Compound, Case, Functional, Ru-O bond length within the adsorbate [Å], Longest C-O bond length within the adsorbate [Å], Longest Ru-C bond length within the adsorbate [Å]
Ru(acac)(CO) adsorbed on Al/Ru-terminated RuAl(110), acac: acetylacetonate, rev-vdW-DF2, 2.09, 1.40, 2.47